## CoSi2(110) slab, Co/Si-terminated, with adsorbed atomic F
rev-vdW-DF2 results
zero-point energy change on adsorption: 0.05 eV
net Bader charge on the adsorbate: -0.87 e
work function change on adsorption (one adsorbate per 1.21 nm²): 0.15 eV
highest harmonic wavenumber of the adsorbate: 572 cm-1